According to HSE, tetragonal Mo₂NiTi₃ in P4/mmm has a bulk modulus of 178 GPa.
At the GGA-PBEsol level, RuRh4Ga5 in P4/mmm shows a bulk modulus of 215 GPa.
According to PET-OMat-S (machine-learned potential), orthorhombic Ba₂CoFeMn₂P₄ in C222 has a bulk modulus of 69 GPa.
According to PET-OMAD-S (machine-learned potential), orthorhombic AuCaCu in Imm2 has a bulk modulus of 73 GPa.
At the GGA-PBEsol level, monoclinic Br₄Cs₂Fr₃H in C2/m shows a bulk modulus of 11 GPa.
According to PET-OMat-S (machine-learned potential), orthorhombic Hf₂SSe in Imma has a bulk modulus of 60 GPa.
According to GGA-PBEsol, SnCoGe in F-43m has a bulk modulus of 121 GPa.
At the PET-MAD-S 1.6 (machine-learned potential) level, orthorhombic CaCdPt₂Sr in Imm2 shows a bulk modulus of 70 GPa.
At the HSE06+D3(BJ) level, monoclinic NSbTe in P2₁/c shows a bulk modulus of 9 GPa.
At the SevenNet-0 (machine-learned potential) level, orthorhombic CoCuPt₂ in Pmmm shows a bulk modulus of 197 GPa.
At the rVV10 level, monoclinic BiGaSe in P2₁/m shows a bulk modulus of 21 GPa.
At the GGA-PBEsol level, Co4GaAl3 in Pmmm shows a bulk modulus of 196 GPa.